* methylated amorphous SiO₂ with 2.8 Si-CH₃/nm² and 1.4 OH/nm² (model of SiOCH), reaction O-H* + Ru(EtCp)2 → O-Ru(EtCp)* + EtCpH (Ru(EtCp)2 = bis(ethylcyclopentadienyl)ruthenium) at a full inhibitor layer of hexamethyldisilazane (bound by SiMe3(NHSiMe3) + H* → SiC3H9* + SiC3H11N; 0.7 per nm²), supercell area 1.45 nm², p_gas = 10 Pa: transition-state theory on rev-vdW-DF2//r²SCAN+rVV10 (remark: not checked against measurements; one patch of a glass that a learned potential made; the slab may have a lower form; with estimated vibrations) log10 of the net turnover frequency in s⁻¹ at 150 °C, neglecting competing reactions -25.8, log10 of the net turnover frequency in s⁻¹ at 250 °C, neglecting competing reactions -20.0, log10 of the net turnover frequency in s⁻¹ at 350 °C, neglecting competing reactions -16.2
* pristine Ru(0001), reaction [C5H6O2]H* + HfCp(NMe2)3 → [C5H6O2]Hf(C5H5)(NMe2)2* + HNMe2 (HfCp(NMe2)3 = (cyclopentadienyl)tris(dimethylamido)hafnium) at a full inhibitor layer of acetylacetone (enol) (bound by Hacac → C5H7O2* + ½ H2; 2.5 per nm²), supercell area 1.57 nm², p_gas = 10 Pa: transition-state theory on rev-vdW-DF2//r²SCAN+rVV10 (remark: not checked against measurements; with estimated vibrations) log10 of the net turnover frequency in s⁻¹ at 150 °C, neglecting competing reactions -4.9, log10 of the net turnover frequency in s⁻¹ at 250 °C, neglecting competing reactions -5.3, log10 of the net turnover frequency in s⁻¹ at 350 °C, neglecting competing reactions -5.5
* amorphous Si₃N₄ surface with 4.3 NH₂ nm⁻² and 4.3 NH nm⁻², reaction Mo(CO)6 → MoC6O6(NH2)* (in which the surface's Si-N bond parts, with what it took from the surface in brackets) at a full inhibitor layer of 2,2,6,6-tetramethyl-3,5-heptanedione (enol) (bound by Hthd + NH2* → C11H19O2* + NH3; 1.7 per nm²), less one molecule per cell,, supercell area 1.16 nm², p_gas = 10 Pa: transition-state theory on optB88-vdW//r²SCAN+rVV10 (remark: not checked against measurements; its edge-sharing tetrahedra may be unusually reactive; one patch of a glass that a learned potential made; the product can fall back, so it assumes a further step that takes 1 s; the reference layer relaxed to a lower form; the slab has a lower form; with estimated vibrations) log10 of the net turnover frequency in s⁻¹ at 150 °C, neglecting competing reactions -9.8, log10 of the net turnover frequency in s⁻¹ at 250 °C, neglecting competing reactions -8.1, log10 of the net turnover frequency in s⁻¹ at 350 °C, neglecting competing reactions -8.3
* amorphous HfO₂ film surface with an areal OH density of 6.7/nm², reaction O-H* + Hf(MeCp)2Me2 → O-Hf(MeCp)Me2* + MeCpH (Hf(MeCp)2Me2 = dimethylbis(methylcyclopentadienyl)hafnium) at a full inhibitor layer of acetic acid (bound by AcOH + OH* → C2H3O2* + H2O; 6.7 per nm²), less one molecule per cell,, supercell area 1.19 nm², p_gas = 10 Pa: transition-state theory on ωB97M-V//r²SCAN+rVV10 (remark: not checked against measurements; a higher saddle may lie on the way; a surface atom is drawn up, over an unknown barrier; from a constrained structure, not a true saddle; one patch of a glass that a learned potential made; the true top may be higher; with estimated vibrations) log10 of the net turnover frequency in s⁻¹ at 150 °C, neglecting competing reactions -21.0, log10 of the net turnover frequency in s⁻¹ at 250 °C, neglecting competing reactions -17.5, log10 of the net turnover frequency in s⁻¹ at 350 °C, neglecting competing reactions -15.1
* bare TiN(100) slab, reaction [C2H3O2]* + Mo(PhEt)2 → [C2H3O2]Mo(PhEt)* + PhEt (Mo(PhEt)2 = bis(ethylbenzene)molybdenum) at a full inhibitor layer of acetic acid (bound by AcOH → C2H3O2* + ½ H2; 5.6 per nm²), less one molecule per cell,, supercell area 1.78 nm², p_gas = 10 Pa: transition-state theory on rev-vdW-DF2//r²SCAN+rVV10 (remark: not checked against measurements; from a constrained structure, not a true saddle; with estimated vibrations) log10 of the net turnover frequency in s⁻¹ at 150 °C, neglecting competing reactions -32.4, log10 of the net turnover frequency in s⁻¹ at 250 °C, neglecting competing reactions -26.5, log10 of the net turnover frequency in s⁻¹ at 350 °C, neglecting competing reactions -22.5
* amorphous Al₂O₃ film surface with an areal OH density of 7.2/nm², reaction C3H9Si* + H2 → C3H10Si + H* at a full inhibitor layer of (diethylamino)trimethylsilane (bound by SiMe3(NEt2) + H* → SiC3H9* + C4H11N; 2.7 per nm²), supercell area 1.11 nm², p_gas = 10 Pa: transition-state theory on r²SCAN+rVV10 (remark: this method missed its lab check on layers' densities and losses; one patch of a glass that a learned potential made; the slab has a lower form; with estimated vibrations) log10 of the net turnover frequency in s⁻¹ at 150 °C, neglecting competing reactions -24.5, log10 of the net turnover frequency in s⁻¹ at 250 °C, neglecting competing reactions -19.4, log10 of the net turnover frequency in s⁻¹ at 350 °C, neglecting competing reactions -15.9, log10 of the net turnover frequency in s⁻¹ at 450 °C, neglecting competing reactions -13.3
* pristine W(110), reaction APTES → Si(OEt)2(C3H8N)* + OEt* (APTES = (3-aminopropyl)triethoxysilane), supercell area 1.13 nm², p_gas = 10 Pa: transition-state theory on r²SCAN+rVV10 (remark: this method missed its lab check on sticking probabilities) log10 of the net turnover frequency in s⁻¹ at 150 °C, neglecting competing reactions 4.2, log10 of the net turnover frequency in s⁻¹ at 250 °C, neglecting competing reactions 4.2, log10 of the net turnover frequency in s⁻¹ at 350 °C, neglecting competing reactions 4.2, log10 of the net turnover frequency in s⁻¹ at 450 °C, neglecting competing reactions 4.1